DFT results

Formula, Symmetry, System, Theory, Remark, Result
Cd4Se3Te, "P-43m, No. 215", point defect Ho_Cd, HSE06, further charges may be stable; 4f levels left out, transition level above valence band (+1/0) 1.41 eV; transition level below conduction band (+1/0) 0.01 eV
cavoite (CaO7V3), -, "(201) surface plane, top layer O (out of VO), then O, CaO2, CaVO2, V (out of VO) and 2 O, from the bulk band edges", r²SCAN+U, -, electron affinity 3.30 eV
(10-1)-oriented MgSn5Te6 surface, "C2/m, No. 12", "top layer Te, then MgSn5Te4", r²SCAN+rVV10, -, outer atoms move out from slab middle (Te) -0.02 Å
CaMg(AsO4)F, C2/c, Al on Mg's site, r²SCAN with HSE06 band edges, -, unpaired electrons (charge +1) 0.00; unpaired electrons (charge 0) 1; unpaired electrons (charge -1) 0.00
(100)-oriented B4Ir5Rh surface, "C2/m, No. 12", "top layer 2 Ir, then B", r²SCAN, -, tensile surface stress averaged over directions 1.7 N/m
Cu2CdSiTeSe3, Cm, "(001) surface, ending in half a plane of Cu over 2 Se, from the bulk band edges", HSE06, -, ionization energy 5.38 eV
(010)-oriented Ca2GeO4 surface, "Pnma, No. 62", "top layer a half layer of Ca, then O, from the bulk band edges", HSE06, -, electron affinity 1.22 eV
BN, "F-43m, No. 216", (C_N + C_N) complex, HSE06, -, net spin moment (charge +1) 1 μB; net spin moment (charge 0) 0 μB; net spin moment (charge -1) 1 μB; net spin moment (charge -2) 0 μB
(131)-oriented PdSb2Sr surface, "Cmcm, No. 63", "top layer Pd, then Sb", r²SCAN+rVV10, -, tensile surface stress averaged over directions 1.1 N/m
BiO2, "C2/c, No. 15", point defect H_i, r²SCAN with HSE06 band edges, further charges may be stable, transition level above valence band (+1/-1) 2.23 eV; transition level below conduction band (+1/-1) 0.12 eV
MgGe2O5, P-1, interstitial Ge, r²SCAN with HSE06 band edges, -, unpaired electrons (charge +4) 0.00; unpaired electrons (charge +3) 1; unpaired electrons (charge +2) 0.00; unpaired electrons (charge 0) 0.00
3C-CSi, "F-43m, No. 216", point defect Gd_C, HSE06, further charges may be stable; 4f levels left out, transition level above valence band (+3/+2) 1.12 eV; transition level below conduction band (+3/+2) 1.11 eV; transition level above valence band (+2/+1) 1.60 eV; transition level below conduction band (+2/+1) 0.63 eV